With HSE06, we obtain for trigonal FePbTeO6 [#149] a calculated band gap of 1.9 eV.
Calculations on hexagonal Mn2CoN [#187] (on the lattice of Mn2IrN) with r2SCAN+rVV10 yield a magnetic moment of 1.9 μ_B/atom.